{"formula": "MoRu2(2 0 -1) surface", "sg": "C2/m", "xc": "r2SCAN", "work function [eV]": 4.77}